DFT results

Q: What does r2SCAN+rVV10 give for H impurity at the coincidence-matched Ir(111)/bilayer-graphene heterointerface (1 solute per 0.83 nm², 13:16 surface-cell coincidence, twist 13.9°, graphene strain -0.5% and -0.5%) (remark: not checked against measurements; an idealized interface, with no sites tried inside the graphene)?
A: The surface segregation energy of an interstitial solute from bulk Ir onto the Ir fracture surface (< 0 when bound) is -1.65 eV.

Q: What does vdW-DF2 give for Ti(OiPr)4 adsorbed on Ru(0001), with a quarter layer of O in hcp hollows (2×2) (coverage 0.57 per nm², intact)?
A: The shortest Ti-O bond length between adsorbate and surface is 2.18 Å.

Q: What does HSE06 on r2SCAN+rVV10 geometries give for a free-standing (001) film of 6 cation layers cut from polar orthorhombic (Pca21) ZrO2 (polar axis c, with 3 H2O taken up on each face per 27 Å² cell, faces named by its polarization as cut) (remark: not checked against measurements)?
A: The polymorph energy of the bulk from which the slab was cut, measured from the monoclinic (P21/c) bulk is 62.7 meV per cation.

Task: estimate the scalar-relativistic PBE0 result for a two-atom system of uncharged Al and Bi in free space (collision treated classically, repulsive wall only, lowest state found, as a function of relative translational energy) (remark: not checked against measurements).
Answer: diffusion cross section at 100 eV 4.23 Å², diffusion cross section at 300 eV 2.59 Å², diffusion cross section at 1000 eV 1.36 Å² and diffusion cross section at 3000 eV 0.676 Å²

Task: estimate the scalar-relativistic Hartree-Fock result for a two-atom system of uncharged Re and Pt in free space (lowest electronic state found, relative to the separated-atom limit) (remark: not checked against measurements; lacks spin-orbit coupling, which matters here).
Answer: energy relative to the separated atoms at R = 1.8 Å 7.465 eV, energy relative to the separated atoms at R = 2 Å 2.465 eV and energy relative to the separated atoms at R = 2.2 Å 0.506 eV

Q: What does PBEsol give for the band of the rock of CH3 bonded to Si (mixed with the antisymmetric Si-C stretch of CH3 bonded to Si; the 3rd highest in wavenumber of 3 such; 3 modes per cell) at the reacting site after the step O-H* + SiMe3(NMe2) → O-SiMe3* + HNMe2 on silicon (100)-(2×1) surface with one OH group and one hydrogen atom per dimer and the groups lined up on one side of the row (cell area 1.2 nm²) (remark: not checked against measurements; the product may have lower forms; rough, from few k-points)?
A: The IR intensity per cell summed over both in-plane directions is 0.1 km/mol.

Task: estimate the PBEsol ΔSCF on r2SCAN+rVV10 geometries result for a C atom (in C2H5Zn; bonded to 3 H and C) of reacted ZnEt2 (split into C2H5Zn (on Ir) and C2H5 (on Ir)) on bare Ir(111) slab (coverage = 0.98/nm2) (remark: not checked against measurements; other products may be lower).
Answer: binding-energy shift of the C 1s XPS peak, vacuum-referenced by adding the adsorbate-free surface's work function, relative to C attached to 3 H and one C in gas-phase ZnEt2 -1.04 eV

Task: estimate the DD-r2SCAN result for a Ga–vacancy defect pair (Ga(Si)–V(Si)) in zinc blende Si0.5Ge0.5 (atomically ordered alloy, net magnetization 0 μB/cell (q = -1), 1 μB/cell (q = -2)) (remark: the same atoms are lower as another defect; the spin is unsure; the pair isn't bound at some charges).
Answer: trap level Et − Ev (2-/1-) 0.64 eV and trap depth Ec − Et (2-/1-) 0.45 eV

Task: estimate the PBEsol result for Ge migration by the vacancy mechanism in α-Ti (space group P63/mmc) (path: the lowest for long-range travel within one plane, on Ti's site, paired with a vacancy of Ti) (remark: a rival form or path lies close; this method missed its lab check).
Answer: migration barrier at a hydrostatic volumetric strain of -1.5% 0.943 eV, migration barrier at a hydrostatic volumetric strain of +1.5% 0.879 eV, migration barrier Em (ε_biaxial = -2%, (001) plane) 1.060 eV, migration barrier Em (ε_biaxial = +2%, (001) plane) 0.749 eV, lowest migration barrier over all orientations with uniaxial stress along [100] giving -1% strain 0.874 eV and lowest migration barrier over all orientations with uniaxial stress along [100] giving +1% strain 0.881 eV

Task: estimate the r2SCAN+rVV10 result for a wurtzite ZnO (10-10) slab model (space group P63mc, 6 cation layers, no substrate) (2×1 cell, with 1 × (O replaced by 2 Cl) on each face per 34 Å² cell) (remark: not checked against measurements).
Answer: average nearest-neighbour bond length in cation plane 1 counted inwards from the surface (mean of upper and lower faces) 2.076 Å, average nearest-neighbour bond length in cation plane 2 counted inwards from the surface (mean of upper and lower faces) 1.971 Å and average nearest-neighbour bond length in cation plane 3 counted inwards from the surface (mean of upper and lower faces) 1.970 Å

Task: estimate the HSE06 on r2SCAN+rVV10 geometries result for 2H-phase MoS2 (P63/mmc) with 2.08% As-for-S substitution (dopant concentration 7.7×10²⁰ cm⁻³) (layered bulk crystal, periodic neutral dopants, pristine r2SCAN+rVV10 cell, no SOC) (remark: this method missed its lab check).
Answer: computed Eg(doped) − Eg(undoped), taken between host-like band edges -0.125 eV

Q: What does scalar-relativistic Hartree-Fock give for an isolated pair of neutral Be and Ba atoms (lowest electronic state found, spin-unrestricted) (remark: unlike r2SCAN's)?
A: The excess of α over β electrons at an interatomic distance of 0.2 Å is 2, the excess of α over β electrons at an interatomic distance of 0.25 Å is 2, the excess of α over β electrons at an interatomic distance of 0.5 Å is 4, the excess of α over β electrons at an interatomic distance of 0.7 Å is 4 and the excess of α over β electrons at an interatomic distance of 2.6 Å is 0.00.

Q: What does LAK on r2SCAN geometries give for an In atom (bonded to 5 O; 3.89 Å from the defect) at an O vacancy holding two H (charge +2; as one H on metal and a hydroxyl; the missing O was bonded to 1 In, 1 Ga and 2 Zn; nearest metals Ga at 1.8 Å, Zn at 2.1 Å, In at 2.5 Å, Zn at 2.9 Å and Zn at 3.5 Å) in amorphous In-Ga-Zn oxide (In:Ga:Zn = 4:2:3) (remark: such values missed their lab check, which had only other elements; a learned potential made the glass)?
A: The nuclear quadrupole interaction constant C_Q(¹¹⁵In) is -210 MHz.

Task: estimate the binary-encounter-Bethe (BEB) theory on Hartree-Fock orbitals with an ωB97M-V threshold result for gaseous IrS3 (name: iridium trisulfide) (remark: not checked against measurements; its ionization threshold is unsure; Hartree-Fock's electronic state may differ from DFT's; spin-contaminated).
Answer: σ_ion (total, electron impact, 70 eV) 14.9 Å², σ_ion (total, electron impact, 100 eV) 14.2 Å², σ_ion (total, electron impact, 200 eV) 11.0 Å², σ_ion (total, electron impact, 500 eV) 6.36 Å² and σ_ion (total, electron impact, 1000 eV) 3.83 Å²

Task: estimate the HSE06 result for interstitial H near the interface of nitrided SiO2 on 4H-SiC(11-20) (6.8 Å into the 4H-SiC from interface 2, bonded to 1 C at charge +1, bonded to 4 Si at charge -1) (remark: one site in one model).
Answer: M_tot (spin) for charge state +1 0.00 μ_B, closest-neighbor bond length of the H atom, to C, charge state +1 1.11 Å and net atomic charge on the H atom from IAO population analysis, charge state +1 0.27 e

Task: estimate the r2SCAN ΔSCF result for Ge on Al's site next to a vacancy of O in α-Al2O3 (space group R-3c) (charge +1, atom: Ge with 5 O at 1.91 to 2.43 Å, part of the defect) (remark: such values missed their lab check).
Answer: Ge 2p XPS chemical shift vs. Ge on the Al site (q = +1) -0.97 eV, Ge 2p BE shift due to initial-state effects, relative to the Ge-on-Al defect at q = +1 -0.56 eV and final-state contribution to the Ge 2p core-level shift relative to Ge on the Al site in charge state +1 -0.41 eV

Task: estimate the HSE06 result for interstitial Au in beta-Si3N4 (space group P63/m) (charge 0, spin 1/2, about C3h symmetry, nucleus: Si with 4 N at 1.73 to 1.77 Å, 2.7 Å from the atom with the most spin, mean of 3 alike).
Answer: Voronoi spin population of the atom 0.012 electrons and d-projected spin magnetization within the atom's PAW sphere 0.002 electrons

Q: What does ωB97M-V//ωB97X-D3(BJ) give for the gas-phase dissociative electron attachment e⁻ + BeO → Be + O⁻ (remark: not checked against measurements)?
A: The thermochemical onset at 0 K is 3.01 eV.

Task: estimate the r2SCAN with HSE06 band edges result for interstitial Ta in tetragonal PbTiO3 (space group P4mm) (in the growth that favours it most, with chemical potentials relative to the elements of -4.48 eV for Ta) (remark: a lower state may be missing; an unsure finite-size correction; the guest may have taken a host atom's site; not checked against measurements).
Answer: energy of formation for net charge +5 with the electron chemical potential at the VBM -4.33 eV and ΔHf (EF = E_VBM + Eg/2) 3.31 eV

Task: estimate the LDA result for rutile-phase TiO2 containing 1 Y and 1 P in place of Ti atoms per 8 formula units (stress-free P1 phase, most stable arrangement tested, ideal rutile frame with a ≤ b, single-domain state at fixed strain and 0 K) (remark: the same calculation in r2SCAN+rVV10 missed its lab check; the cell is polar, so this may be a frozen ferroelectric's response; undoped rutile TiO2 comes out much too soft).
Answer: b-axis relative permittivity between −1 and +1 MV/cm 49.3, induced polarization along b at 1 MV/cm (stiffer sense) 4.13 μC/cm2, stored energy density U under an electric field of 1 MV/cm in the less polarizable sense along b 2.05 J/cm³, b-axis polarisation at 1 MV/cm relative to zero field (softer sense) 4.41 μC/cm2 and Wst (1 MV/cm, E ∥ b, softer sense) 2.23 J/cm³

Task: estimate the ωB97M-V//ωB97X-D3(BJ) result for I atom loss from gas-phase SiCl3I⁻ to give SiCl3⁻ (remark: not checked against measurements).
Answer: dissociation energy at 0 K 1.23 eV

Task: estimate the r2SCAN+rVV10 result for tetrakis(dimethylamido)hafnium adsorbed on a full inhibitor layer of bis(dimethylamino)dimethylsilane (bound by SiMe2(NMe2)2 + H* → SiC4H12N* + C2H7N; 1.7 per nm²), less one molecule per cell, on amorphous HfO2 with 6.7 OH/nm² (1.19 nm² supercell) (remark: one patch of a glass that a learned potential made).
Answer: nearest-neighbour distance from the molecule's N to surface H 1.82 Å, height of the precursor Hf atom above the topmost heavy atom of the undisturbed layer -1.7 Å and net charge of the adsorbed molecule by Bader charge analysis 0.08 e

Task: estimate the PBEsol ΔSCF on r2SCAN+rVV10 geometries result for a C atom (in C5H15N2Si; bonded to 3 H and N; one of 4 alike) of the adsorbed product of the step O-H* + SiMe2(NMe2)2 → O-SiMe(NMe2)2* + CH4 on amorphous SiO2 with 4.1 OH groups/nm² (coverage = 0.69/nm2) (remark: not checked against measurements; one small patch, and a learned potential made the glass; the surface is metastable, as it has a lower form; the product may have lower forms).
Answer: C 1s BE shift referenced to C attached to 3 H and one N in BDMADMS vapor -0.11 eV

Q: What does rev-vdW-DF2 give for the surface reaction CH3F* → CH3* + F* on the Si-terminated PtSi(011) surface (axes b < a < c) (remark: not checked against measurements)?
A: The ΔE of reaction with adsorbates at infinite separation is -3.27 eV.